First-principles data

Si: silicon with 1 C and 4 O added, structure 88f751 | PBEsol | energy from the start -3.77 eV